DFT results

* AlLa3O6 (Cmc2_1): r²SCAN computed energy gap 4.72 eV
* Ru3Mg2O8 (C2/m): r²SCAN+U ΔE_f -1.59 eV per atom
* Sc3AsTe3 (I4_132), (110)-oriented surface: r²SCAN surface formation energy 0.51 J m⁻²
* Ti3GeO8 (C222): r²SCANh high-frequency dielectric constant ε_∞ 5.04, lowest zone-centre optical mode frequency 130 cm^-1, highest Γ-point phonon frequency including LO–TO splitting 872 cm^-1
* CoFeSi (C2/m): r²SCAN average volume per atom 10.7 Å³ per atom
* In6WO12 (R-3): G0W0 from r²SCAN, with spin-orbit coupling where it matters, averaged at 300 K, over all directions average electron effective mass (G0W0) 0.241 m₀
* TiHfN (Pmn2_1): r²SCAN net spin moment 0.00 μB per atom
* Sc4LiGe4 (Pnma): r²SCAN, harmonic RMS displacement of Ge along one axis at 298 K (r2SCAN) 0.0813 Å